Computed values

Crystal	System	Functional	Remark	Result
a-InZnO (In:Zn = 1:3)	O atom (bonded to 1 In and 3 Zn; 3.98 Å from the defect) at an O vacancy (charge 0; the missing O was bonded to 2 In and 2 Zn; nearest metals In at 1.4 Å, Zn at 2.1 Å, In at 2.7 Å, Zn at 3.2 Å and Zn at 3.3 Å)	LAK on r2SCAN geometries	such values missed their lab check; a learned potential made the glass; includes a lasting rearrangement of the glass; the sign means little, as η is near 1	oxygen-17 quadrupolar coupling C_Q -1.44 MHz
clean Y2O3(111) surface of the bixbyite phase	reaction Y* + Hacnac(g) → Y(acnac)* + H* (on O) (acnac = 4-iminopent-2-en-2-olate) at a top Y atom (originally bonded to 5 O), surface area of 1.94 nm² per cell	RPBE//r2SCAN+rVV10	not checked against measurements; a state may be metastable	reaction energy of ligand uptake -0.69 eV
CoAl-on-CoAl(110) thermal ALD (Al/Co-terminated starting surface, CoH(PF3)4 pulse, then Al(CH3)3 pulse, then H2 pulse)	doses: 10 Pa for 2 s then 100 Pa for 10 s then 100 Pa for 10 s, with 5 s purges	a mean-field microkinetic model on RPBE//rev-vdW-DF2 (worse than guessing on published processes)	this model missed its lab check; growth from the precursor alone may be false; no growth of CoAl, with solid C favoured; that may be false, as this functional puts deposition too far uphill; not yet steady	net Al deposition per ALD cycle at 200 °C 0.00 atoms/nm²; net Co deposition per ALD cycle at 200 °C 0.00 atoms/nm²; net Al deposition per ALD cycle at 300 °C 0.81 atoms/nm²; net Co deposition per ALD cycle at 300 °C 0.00 atoms/nm²
amorphous InGaZnO4 generated with a cooling rate of 3 K/ps	O atom (bonded to 2 In and 2 Zn; 2.94 Å from the defect) at interstitial H (charge -1; as a hydroxyl; nearest metals Ga at 2.4 Å, Zn at 2.5 Å, Zn at 2.6 Å, In at 2.7 Å and In at 2.8 Å)	HSE06 on r2SCAN geometries	such values missed their lab check; a learned potential made the glass; metals trap two of the electrons, and in HSE06 such forms are almost never as stable as charge +1; includes a lasting rearrangement of the glass	oxygen-17 quadrupolar coupling C_Q -1.63 MHz
vacant O site near the boundary between non-crystalline SiO2 and non-crystalline InGaZnO4 (model 2)	1.7 Å from interface 1 in a-SiO2, coordinated by 2 Si, EF at the a-InGaZnO4 VBM, chemical potential referenced to O2 molecules	HSE06	one site in one model; not checked against measurements	formation energy for a defect charge of 0 5.75 eV
gas-phase reaction HfCp(NMe2)3 + NH3 → HfCp(NH2)(NMe2)2 + HNMe2	-	transition-state theory on ωB97M-V//PBE0-D3(BJ)	not checked against measurements; the barrier from the reactants' complex may be much higher	log10 of the rate per molecule in s⁻¹ at a co-reactant partial pressure of 100 Pa and 200 °C -2.3; log10 of the rate per molecule in s⁻¹ at a co-reactant partial pressure of 100 Pa and 300 °C -1.6; log10 of the rate per molecule in s⁻¹ at a co-reactant partial pressure of 100 Pa and 400 °C -1.0
S_Se in a puckered SnSe single layer without substrate	-	HSE06	-	preferred charge state when the Fermi level lies at the middle of the band gap 0.00 e; sole thermodynamically stable charge 0.00 e
tetragonal (P4mm) PbZr0.5Ti0.5O3(001) sandwiched between SrO-terminated SrNbO3(001) electrodes under short-circuit conditions	17 cation planes thick, ending in (Zr,Ti)O2, ordered alloy, cubic perovskite SrNbO3 strained to fit the film, abrupt single-domain model	r2SCAN+rVV10	not checked against measurements	minor principal strain imposed on the electrode to fit the film (positive in tension) -0.9 %; first principal strain ε1 of the electrode lattice-matched to the film (tension positive) -0.9 %
amorphous InGaZnO_x (In/Ga/Zn molar ratio 1/3/2)	O atom (bonded to 1 In, 1 Ga and 2 Zn; 3.08 Å from the defect) at interstitial H (charge -1; as a hydroxyl; nearest metals Zn at 2.3 Å, Ga at 2.4 Å, Ga at 2.4 Å, In at 2.8 Å and In at 3.2 Å)	r2SCAN	not checked against measurements; a learned potential made the glass; metals trap two of the electrons, and in HSE06 such forms are almost never as stable as charge +1; includes a lasting rearrangement of the glass; without the cell's charged background, about 0.2 eV higher per unit of positive charge; with the core hole its sign may differ	O 1s BE shift (initial state only) vs. mean O BE of the defect-free film 0.42 eV; defect-induced initial-state shift in the O 1s binding energy of the same atom 0.07 eV
bare amorphous Al2O3	surface O atom (bonded to 2 Al, and to Si of the adsorbate; 0.3 Å below the adsorbate-free surface's top heavy atom; one of 2 alike) beside reacted SiCl4 (split into Cl2Si (on O) and 2 × Cl (on Al)), coverage 0.90 per nm²	r2SCAN+rVV10	one small patch, and a learned potential made the glass; other products may be lower	d_O-Al 1.86 angstrom; O–Si bond length to the adsorbate 1.64 angstrom
gaseous Al(SH)2⁺	singlet, cation of: bis(sulfanyl)aluminium	ωB97X-D3(BJ)	-	zero-point energy EZP 0.514 eV; lowest harmonic vibrational wavenumber 122 cm⁻¹; highest harmonic frequency ω_max 2690 cm⁻¹
a-InZnO (In:Zn = 1:5)	Zn atom (bonded to 4 O at 1.93 to 2.00 Å) (the lower in coupling of 2 such), quenched structure 2, no defects	r2SCAN with semicore states	such values missed their lab check; a learned potential made the glass	QCC C_Q for Zn-67 -8.9 MHz
reaction cyclo[CH2CH2CH2CH2CH]* → cyclo[CH2CH2CH2CHCH]* + H* on Ni/Si-terminated NiSi(010) (axes b < a < c)	-	harmonic transition-state theory on rev-vdW-DF2	this method missed its lab check on barriers	lg(k_fwd/s⁻¹) at 200 °C 3.2; lg(k_fwd/s⁻¹) at 300 °C 4.9; lg(k_fwd/s⁻¹) at 400 °C 6.1; log10 of the reverse rate constant in s⁻¹ at 300 °C, per site at unit coverages 0.6
α-quartz O2Si	complex formed by Hf replacing Si and H in an interstitial position, charge +1, atom: Si with 4 O at 1.58 to 1.71 Å, 2.3 Å from the defect	PBEsol ΔSCF on r2SCAN geometries	such values missed their lab check; the frozen core may make Si's shifts 10 to 20% too large	binding-energy shift of the Si 2p photoemission peak from its position in the defect-free material 1.42 eV
fluorinated wz-ZnO(10-10), 11.9 F nm⁻²	ligand transfer F* + SOCl2 → Cl* + SOFCl, which hands Cl to a top Zn atom (originally bonded to 4 F and 1 O), surface area of 1.34 nm² per cell	RPBE//r2SCAN+rVV10	r2SCAN+rVV10 missed its lab check on barriers; the surface is metastable, as it has a lower form	Ea from the adsorbed state 0.98 eV; ETS − E_separated reactants 1.67 eV; Ea,rev (from the adsorbed products) 0.24 eV
hydroxylated m-HfO2(-111) with terminal and bridging OH coverages of 2.3 and 2.3 nm⁻²	Hf atom (in C6H17HfN2O; bonded to 2 N and O, and to 2 O of the surface) of the adsorbed product of the step O-Hf(NEtMe)3* + H2O → O-Hf(NEtMe)2(OH)* + HNEtMe (earlier: Hf(NEtMe)4 binds at O-H and loses NEtMe as HNEtMe), adsorption density 0.76 nm⁻²	HSE06 ΔSCF on r2SCAN+rVV10 geometries	its lab check passed, but had no case like this; the product may have lower forms; less sure for a transition metal in a compound	Hf 4f7/2 binding energy shift relative to the substrate peak -0.51 eV
Cl/W(110) with 10.6 Cl atoms nm⁻² adsorbed on the originally clean surface	reaction HCl(g) → Cl(surface) + 1/2 H2(g), surface area of 0.85 nm² per cell	RPBE//r2SCAN+rVV10	r2SCAN+rVV10 missed its lab check	average reaction energy from zero to this coverage -0.95 eV
otherwise H-covered Ge(110)	reaction GeH3CH3(g) → GeH2CH3* + H* (dissociative adsorption) at two bonded surface atoms (bare Ge and bare Ge), 1.36 nm² cell	transition-state theory on HSE06-D3(BJ)//r2SCAN+rVV10	r2SCAN+rVV10 missed its lab check on barriers	base-10 logarithm of the per-site rate (s⁻¹, per free site) of barrier crossing from the gas at 1 Torr and 300 °C -0.4; base-10 logarithm of the per-site rate (s⁻¹, per free site) of barrier crossing from the gas at 1 Torr and 400 °C -0.1; base-10 logarithm of the per-site rate (s⁻¹, per free site) of barrier crossing from the gas at 1 Torr and 500 °C 0.2; log10 k (s⁻¹) for barrier crossing from the adsorbed state, 300 °C 5.6; log10 k (s⁻¹) for barrier crossing from the adsorbed state, 400 °C 6.6; log10 k (s⁻¹) for barrier crossing from the adsorbed state, 500 °C 7.3
amorphous In-Ga-Zn oxide (In:Ga:Zn = 4:2:3)	O atom (bonded to 3 In; 3.18 Å from the defect) at an O vacancy holding one H (charge -1; as H on metal; the missing O was bonded to 3 In; nearest metals In at 1.4 Å, In at 2.1 Å, In at 2.3 Å, Zn at 2.9 Å and Zn at 3.3 Å)	r2SCAN	such values missed their lab check; a learned potential made the glass; it may ionize in a larger cell; metals trap two of the electrons, and in HSE06 such forms are almost never as stable as charge +1; the sign means little, as η is near 1	oxygen-17 quadrupolar coupling C_Q -3.68 MHz; electric-field-gradient (EFG) asymmetry η 0.90
H2 adsorbed on Ru(0001) precovered with 1.9 dmbd per nm²	1.59 nm² cell, dmbd: 2,3-dimethylbutadiene	rev-vdW-DF2	this method missed its lab check on clean surfaces; an adsorbed state may be short-lived; it may split as it lands; the clean surface's cell may differ in width	change in adsorbate binding energy from the clean surface (positive = weakened, negative = strengthened) 0.05 eV
free-standing rutile (P42/mnm) SnO2(101) slab with 5 cation layers	zero adsorbate coverage	r2SCAN on r2SCAN+rVV10 geometries	not checked against measurements	γ_surf (mean of both faces) 1.7 J m-2; energy above the bulk P42/mnm rutile phase 585.4 meV per cation; absolute electrostatic potential energy difference between the vacuum regions on either side of the slab 0.00 eV
zinc-blende GeSi	Cu in an interstitial position, an ordered alloy, charge 0, spin 1/2, about Td symmetry, nucleus: Cu with 4 Si at 2.45 Å and 6 Ge at 2.80 to 2.81 Å, part of the defect and with the most spin	PBEsol on HSE06 geometries	probably depends on the cell's size	Voronoi atomic spin population ρ 0.113 electrons
single CO molecule on suspended graphene with a one-ring hexavacancy whose 6 edge carbons are substituted by nitrogen	-	HSE06-D3(BJ) on r2SCAN+rVV10 geometries	r2SCAN+rVV10 missed its lab check on the few such cases measured; one such state, which may not be the lowest	energy relative to the free gas (chemisorbed) 0.43 eV
amorphous InGaZnO_x (In/Ga/Zn molar ratio 5/1/6)	Zn atom (bonded to 5 O; 3.88 Å from the defect) at interstitial H (charge -1; as H on metal; nearest metals Zn at 1.7 Å, Zn at 1.7 Å, Zn at 1.8 Å, In at 2.9 Å and Zn at 3.3 Å)	r2SCAN	not checked against measurements; a learned potential made the glass; usually not the lowest form at this charge; includes a lasting rearrangement of the glass; without the cell's charged background, about 0.2 eV higher per unit of positive charge; with the core hole its sign may differ	Zn 1s BE shift (initial state only) vs. mean Zn BE of the defect-free film -0.13 eV; defect-induced initial-state shift in the Zn 1s binding energy of the same atom -0.17 eV